compound, symmetry, system, method, remark, result
intermetallic Nb₄Mn₅Al, "P4/mmm, tetragonal", "neutral antisite Nb on the Al sublattice, 40 atoms per supercell", r²SCAN, -, density of states within about 0.4 eV of the Fermi level 0.522 states/eV per atom
EuTa2O6, P4/mmm, "neutral Ta-on-Eu antisite, 36-atom cell, from the pure elements", GGA-PBEsol, -, defect formation energy 7.2 eV
titanium tungsten niobium oxide (TiW₂NbO₈), "Pmm2, orthorhombic", "Ta at the W position (site 2 of 2), 1 of 4 replaced", GGA-PBEsol, -, substitution energy -2.8 eV
FeCo6P4, P-6m2, "Ni substituting for Co (4-fold site), 1 in 18", r2SCAN+rVV10, "not the ground state; doubtful: the cells may be in different spin or electronic states, so their differences needn't come from the stated change", density of states within about 0.4 eV of the Fermi level 0.579 states/eV per atom; spin polarisation near the Fermi level -35.50 %; net spin moment of the cell 10.7 μB; largest spin moment on one atom 3.077 μB
intermetallic SrMg₂PtGa, -, "(100) surface slab, around 9 angstroms thick, outermost gallium swapped out for silicon", r²SCAN, -, work function 3.4 eV
intermetallic Ti₂Cu₃Ga, "P2/m, monoclinic", -, GGA-PBEsol, doubtful: it relaxed to a cell whose proportions differ from the given one's by over 8%, net moment 0.3 μB/atom
zirconium nitride (Zr₄N), "Cmce, orthorhombic", "(1 1 0) surface plane, 11.1 Å slab", r²SCAN, -, work function 3.0 eV
intermetallic MnCu₂In(1 1 0) surface, "Fm-3m, cubic", 6.5 Å slab, GGA-PBEsol, -, surface energy 1.4 J/m2